First-principles data

Ti4Al2ON (P-3m1, No. 164)
functional: DFT (r2SCAN)
density: 4.41 g/cm³
energy above competing phases: 38 meV/atom
cohesive energy: 5.63 eV/atom
states at Fermi level: 0.61 per eV per atom

SrLa3Cr2Ru2O12 (P1, No. 1)
functional: DFT (r2SCAN)
density: 6.90 g/cm³
cohesive energy: 6.05 eV/atom
states at Fermi level: 0.323 per eV per atom

HgCdGa3As3Se2 (Cc, No. 9)
functional: DFT (r2SCAN)
density: 6.00 g/cm³
energy above competing phases: 32 meV/atom
cohesive energy: 2.83 eV/atom

Zr3P (P4_2/n, No. 86)
functional: DFT (r2SCAN)
density: 6.41 g/cm³
energy above competing phases: -49 meV/atom
cohesive energy: 6.06 eV/atom
states at Fermi level: 0.72 per eV per atom

inverse Heusler Fe2CoGe
functional: DFT (r2SCAN)
density: 8.76 g/cm³
energy above competing phases: 47 meV/atom
cohesive energy: 4.58 eV/atom
states at Fermi level: 0.67 per eV per atom

RbBe2Al7V2O18 (R-3m, No. 166)
functional: DFT (r2SCAN)
density: 3.53 g/cm³
cohesive energy: 6.14 eV/atom

Cu3Sc5In2S10 (P3m1, No. 156)
functional: r2SCAN+rVV10
density: 4.08 g/cm³
cohesive energy: 4.99 eV/atom

TiSn6O8 (F-43m, No. 216)
functional: r2SCAN+rVV10
density: 5.00 g/cm³
energy above competing phases: 96 meV/atom
cohesive energy: 4.99 eV/atom